Simulation summary

Calculations on Sr2RuGa6 (P-3) with r2SCAN+SOC yield a density of states within about 0.4 eV of the Fermi energy of 0.407 states/eV per atom.
Calculations on P at the N position (P_N) (next to 1 Nb and 5 Ti) in Ti4Nb3C3N4 (#107) (12.5% P doping) with vdW-DF yield a density of states within about 0.4 eV of the Fermi energy of 0.425 states/eV per atom.
Calculations on Ag substituting for Cu in Ba4Mg2RhCu (P-6m2) (1 in 4) with hybrid DFT (HSE06) yield a density of states within about 0.4 eV of the Fermi energy of 0.706 states/eV per atom.
With SOGGA11, we obtain for a neutral Al vacancy defect (Vac_Al) (next to 3 Ag and 9 Al) in TiAgAl3 intermetallic (#160) (cell size N_atoms = 35) a density of states within about 0.4 eV of the Fermi energy of 0.614 states/eV per atom.